Simulation summary

RPBE run on C_i in bcc W at the asymmetric Σ75 GB (3 -4 0)/(2 -11 10), 52.2°, site 43 of 135, sorted from most to least stable with an ML potential, 0.66 solute atoms nm⁻² (remark: not checked against measurements) finished: impurity segregation energy from the most stable site in the tungsten bulk (negative if the impurity is bound) = -1.54 eV